* gaseous PH2(NiPr2)⁺, doublet, cation of: (diisopropylamino)phosphine: ωB97X-D3(BJ) (remark: the ion is at best metastable) Hirshfeld charge on the P atom 0.34 e, Hirshfeld charge on each lone H on the central P 0.06 e, Hirshfeld charge on the diisopropylamido ligand 0.55 e, Hirshfeld spin population on the P atom 0.31, Hirshfeld spin population on each lone H on the central P 0.05, Hirshfeld spin population on the diisopropylamido ligand 0.61